Simulation summary

| Crystal | Space group | Functional | Result | lab value |
|---|---|---|---|---|
| NbTa4Si2B | Cc, No. 9 | PBE | net spin moment 0.00 μB per atom | - |
| FeCsF3 | P4/mmm, No. 123 | r2SCAN | largest site-resolved magnetic moment 3.44 μ_B; μ0M 0.00 T; FM stabilisation energy against the most favourable competing order -55 meV per magnetic atom | FeCsF3 (6H, P63/mmc): saturation moment per atom 0.28 μB |
| TaCoO4 | I41md, No. 109 | r²SCAN+U | maximal altermagnetic spin-splitting energy 0.38 eV; mean altermagnetic spin-splitting energy ⟨ΔE⟩ 0.070 eV; energy by which the lowest altermagnetic ordering is favored over its best non-AM competitor 5.6 meV per magnetic atom | - |
| Na3VO4 (sodium orthovanadate) | P-43n, No. 218 | r2SCAN | formation enthalpy -2.29 eV/atom | Na3VO4 (phase not stated): formation enthalpy -1768 kJ/mol, or -2.2904 eV/atom (298 K) |
| ThCr2Si2-type Zn2BaP2 | - | r2SCAN | mass density 5.15 g/cm^3; formation energy with respect to competing phases 25 meV per atom; atomisation energy per atom 3.17 eV/atom | - |
| PtTl2Cl4 | P4/mmm, No. 123 | HSE06 | computed min. direct gap 3.27 eV | - |
| Ti3Zr2Si4 | P41212, No. 92 | r2SCAN | formation enthalpy -0.96 eV/atom | - |
| Ni3Ti3Sb4 | I-43d, No. 220 | r²SCAN+rVV10 | mass density 7.76 g/cm^3; atomisation energy per atom 4.51 eV/atom | - |